First-principles data

compound  symmetry  functional  volume [Å³/atom]
ordered Zr₀.₅Ti₀.₅O₂  P3̄m1  GGA-PBE  27.9